Simulation summary

Bi4CaCd4Sr (#10), +1.5% biaxial strain in the (001) plane by PBEsol (remark: doubtful: the average over energy may be far from the value at the Fermi level itself, and can even change the other way) → density of states within about 0.2 eV of the Fermi level 0.044 states/eV per atom
TaRuCo2 (P4/mmm), +1.8% shear strain between [110] and [001] by PBE → mean distance to the nearest neighbour 2.619 Å, shortest distance from Ru to its first shell of neighbours 2.619 Å, longest distance from Ru to its first shell of neighbours 2.652 Å
NaPSr (#189), +1% biaxial strain in the (0001) plane, other dimensions held by PBE (remark: without LO-TO splitting) → highest zone-center phonon frequency 230 cm-1
HfO8Ti3 (#21), +1.5% biaxial strain in the (010) plane by PBEsol → lattice constant a 5.494 Å, lattice constant b 9.646 Å, lattice constant c 5.500 Å, density 5.128 g/cm³, mean distance to the nearest neighbour 1.962 Å, shortest distance from Ti to its first shell of neighbours 1.933 Å
CaCdAsI (Pmm2) by HSE06@PBE → theoretical band gap 1.67 eV
Mg2Ni3P (#166), +1.5% uniaxial strain along [0001] by LDA → density of states within about 0.2 eV of the Fermi level 0.514 states/eV per atom
Ge2NiPd (#11), +3% biaxial strain in the (001) plane by LDA → volume 14.5 Å³/atom
Ga2InO6Sc (#146), -3% biaxial strain in the (0001) plane by r2SCAN → energy relative to the unstrained cell 26.46 meV/atom, mean in-plane stress, positive in tension -13.29 GPa
matlockite-type yttrium oxide chloride by HSE06@PBE → theoretical smallest direct gap 6.554 eV
Ag3In3Mg2 (#187), +2.4% biaxial strain in the (0001) plane by PBE → strain normal to the (0001) plane -2.016 %
HfV3Si8 (Amm2), +1.5% uniaxial strain along [001] by LDA → theoretical band gap 0.00 eV
Sb2GeO5 (Imm2) by PBE+D3(BJ) (remark: doubtful: the gap is so narrow that the bands may be inverted) → hole mass (harmonic mean over directions) 1.278 m_e